DFT results

Within DD-RSH-CAM, a Cu substitutional on Sb in alpha-Sb2Te3 is found to have a shortest Cu–Te separation, defect charge -2 of 2.59 Å and a displacement of Cu from the lattice site in charge state -2 of 1.08 Å.
A Cu interstitial in cubic ZnTe (F-43m) was studied in hybrid DFT (HSE06), where its shortest Cu–Te separation, defect charge +1 equals 2.59 Å.